Computed values

YScCu₂Ga₂ (space group P-3m1, #164), at a pressure of 9 GPa | DFT (LDA) | density of states within about 0.2 eV of the Fermi level: 0.519 states/eV per atom
FeRhCoSi (space group F-43m, #216), uniaxial [001] strain of -1% | DFT-HSE06 | lowest optical phonon at the zone centre (negative if imaginary): 220.0 cm⁻¹